First-principles data

Ga-Zn-O in the amorphous phase (Ga:Zn at. ratio 1:5), O atom (bonded to 4 Zn; 3.85 Å from the defect) at interstitial H (charge -1; as a hydroxyl; nearest metals Ga at 2.3 Å, Zn at 2.6 Å, Zn at 2.7 Å, Ga at 2.7 Å and Ga at 3.4 Å) by DFT-r2SCAN (remark: not checked against measurements; a learned potential made the glass; metals trap two of the electrons, and in HSE06 such forms are almost never as stable as charge +1; without the cell's charged background, about 0.2 eV higher per unit of positive charge; with the core hole its sign may differ) → O 1s binding energy shift in the initial-state approximation, relative to the O mean in the pristine film -0.18 eV, initial-state contribution to the O 1s binding energy shift, referenced to the same atom with no defect present -0.21 eV
amorphous multicomponent oxide with In, Ga and Zn cations in a mole ratio of 3:2:1, O atom (neighbours Ga at 1.81 Å (which has 4 O), Zn at 2.00 Å (4 O), In at 2.08 Å (5 O); 2.46 Å from the defect) at an O vacancy (charge +2; the missing O was bonded to 1 In, 1 Ga and 1 Zn; nearest metals In at 2.2 Å, Ga at 2.5 Å, Zn at 2.7 Å, Zn at 2.7 Å and In at 3.5 Å) by DFT-r2SCAN (remark: not checked against measurements; a learned potential made the glass; without the cell's charged background, about 0.2 eV higher per unit of positive charge; with the core hole its sign may differ) → O 1s binding energy shift in the initial-state approximation, relative to the O mean in the pristine film 0.38 eV, initial-state contribution to the O 1s binding energy shift, referenced to the same atom with no defect present 0.38 eV
In-Ga-O in the amorphous phase (In:Ga at. ratio 2:1), O atom (bonded to 2 In and 2 Ga; 2.89 Å from the defect) at an O vacancy holding two H (charge +2; as one H on metal and a hydroxyl; the missing O was bonded to 1 In and 2 Ga; nearest metals Ga at 1.8 Å, Ga at 2.0 Å, In at 2.6 Å, In at 3.3 Å and In at 3.3 Å) by DFT-r2SCAN (remark: not checked against measurements; a learned potential made the glass; includes a lasting rearrangement of the glass; without the cell's charged background, about 0.2 eV higher per unit of positive charge; with the core hole its sign may differ) → O 1s binding energy shift in the initial-state approximation, relative to the O mean in the pristine film 1.05 eV, initial-state contribution to the O 1s binding energy shift, referenced to the same atom with no defect present 0.57 eV
In-Ga-O in the amorphous phase (In:Ga at. ratio 1:5), O atom (bonded to 3 Ga; 3.14 Å from the defect) at an O vacancy with two H 4.0 and 5.8 Å away (charge +2; as one H on metal and a hydroxyl; the missing O was bonded to 3 Ga; the metals nearest to the vacant site are Ga at 2.1 Å, Ga at 2.2 Å, Ga at 2.6 Å, Ga at 2.8 Å and Ga at 3.0 Å) by DFT-r2SCAN (remark: not checked against measurements; a learned potential made the glass; includes a lasting rearrangement of the glass; without the cell's charged background, about 0.2 eV higher per unit of positive charge; with the core hole its sign may differ) → O 1s binding energy shift in the initial-state approximation, relative to the O mean in the pristine film 0.22 eV, initial-state contribution to the O 1s binding energy shift, referenced to the same atom with no defect present 0.12 eV